Formula & System & Method & Remark & Cu 2p3/2 core-level binding energy relative to E$_F$ (calibrated against one experimental peak) [eV] & Cu 2p3/2 chemical shift referenced to the substrate's own Cu 2p3/2 line [eV] & Initial-state contribution to the Cu 2p3/2 core-level shift relative to the substrate peak [eV] & Final-state contribution to the Cu 2p3/2 core-level shift relative to the substrate peak [eV] \\
\hline
bare Cu(111) surface & surface Cu atom (bonded to 9 Cu, and to Si of the adsorbate; level with the adsorbate-free surface's top heavy atom; Cu-Cu 2.48 to 2.58 Å, Cu-adsorbate Si 2.79 Å) beside reacted Si(nPr)Cl3 (split into C3H7Cl2Si (on Cu) and Cl (on Cu)), coverage 1.14 per nm² & r²SCAN ΔSCF on r²SCAN+rVV10 geometries & its lab check passed, but had no case like this; other products may be lower & 932.62 & -0.18 & -0.38 & 0.20 \\